| crystal | symmetry | case | theory | remark | result |
|---|---|---|---|---|---|
| mitrofanovite Pt3Te4 | #166 | r2SCAN structure | PBEsol + Boltzmann transport with a constant relaxation time | the same calculation in r2SCAN missed its lab check on Hall coefficients for a constant mean free path; without dispersion, so weakly bound layers or chains may lie too far apart; so anisotropic that a polycrystal's value can lie far from the mean | ordinary weak-field Hall coefficient at 295 K (negative if electron-like) (field along a) 3.08 ×10⁻¹⁰ m³/C; ordinary weak-field Hall coefficient at 295 K (negative if electron-like) (field along c) 4.96 ×10⁻¹⁰ m³/C; ordinary weak-field Hall coefficient at 295 K (negative if electron-like) (averaged over directions) 3.71 ×10⁻¹⁰ m³/C |
| B on Si's site with added H near the interface of HfO2/SiO2 on Si0.75Ge0.25(001) strained to Si | - | 3.1 Å into the Si0.75Ge0.25 from interface 1, the upper (001) face of Si0.75Ge0.25 against SiO2 | HSE06 hybrid DFT | one site in one model; shallow levels aren't counted | stable charge across the gap of Si0.75Ge0.25 0.00 e |
| O_i in a-In-Ga-Zn-O (In:Ga:Zn = 3:1:1) | - | mean over sites, Fermi level at the conduction band minimum, against ½O2 | HSE06 (relaxed in HSE06) | a learned potential made the glass; not checked against measurements, and a related check on crystals missed | formation energy (charge 0) 0.82 eV; formation energy (charge -1) 0.58 eV; formation energy (charge -2) -0.47 eV |
| surface step Rh(CH2CHCHCH2)* + O* → Rh(CH2CHCCH2)* + OH* on the (211) face of rhodium | - | - | harmonic transition-state theory on RPBE//rev-vdW-DF2 | - | log10 of the forward rate constant in s⁻¹ (200 °C, per site at unit coverages) -7.0; log10 of the forward rate constant in s⁻¹ (300 °C, per site at unit coverages) -3.6; log10 of the forward rate constant in s⁻¹ (400 °C, per site at unit coverages) -1.1; log10 of the backward rate constant in s⁻¹ (300 °C, per site at unit coverages) -2.8 |